Computed values

elemental silicon (Si), interstitial tantalum, charge +1, spin 1, about C3v symmetry, nucleus: Ta with 10 Si at 2.44 to 2.81 Å, part of the defect and with the most spin
functional: HSE06
remark: transition-metal guests' couplings missed their lab check; the ground state is unsure; sensitive to the k-mesh; much of the isotropic part may be the PAW potential's error; the PAW potential made test molecules' isotropic parts too large; the orbital term is left out, and may be large; the isotropic part lacks core polarization; in a test radical the isotropic part was over 25% off the all-electron value
isotropic part a_iso of the ¹⁸¹Ta hyperfine tensor: -87.8 MHz

β-Si3N4 (P63/m), Ta on Si's site, charge 0, spin 1/2, about Cs symmetry, nucleus: Ta with 5 N at 1.94 to 2.73 Å, part of the defect and with the most spin
functional: DD-PBE0 on HSE06 geometries
remark: transition-metal guests' couplings missed their lab check; much of the isotropic part may be the PAW potential's error; the PAW potential made test molecules' isotropic parts too large; the orbital term is left out, and may be large; the isotropic part lacks core polarization
isotropic part a_iso of the ¹⁸¹Ta hyperfine tensor: -322 MHz

monoclinic hafnium dioxide (P2_1/c, #14), interstitial tantalum, charge -2, spin 1/2, about C1 symmetry, nucleus: Ta with 5 O at 2.12 to 2.22 Å and 3 Hf at 2.56 to 2.84 Å, part of the defect and with the most spin
functional: DD-PBE0 on HSE06 geometries
remark: transition-metal guests' couplings missed their lab check; this charge is never the stable one; much of the isotropic part may be the PAW potential's error; the PAW potential made test molecules' isotropic parts too large; the orbital term is left out, and may be large; the isotropic part lacks core polarization
isotropic part a_iso of the ¹⁸¹Ta hyperfine tensor: 107 MHz